Calculated properties

[PET-OMat-S+D3(BJ) (machine-learned potential)] C17Fe5PdO16 (space group P-1, No. 2): lowest optical phonon frequency at Γ (imaginary shown as negative) = 16.84 cm^-1
[SevenNet-0 (machine-learned potential)] CaCu2Sn2 (space group C2/m): lowest optical phonon frequency at Γ (imaginary shown as negative) = 76.02 cm^-1
[MACE-MPA-0 (machine-learned potential)] TiMnAu6 (space group P4/mmm): lowest optical phonon frequency at Γ (imaginary shown as negative) = 48.17 cm^-1
[DFT-PBEsol] Ni5Ag2Sn (space group I4/mmm): lowest optical phonon frequency at Γ (imaginary shown as negative) = 106.0 cm^-1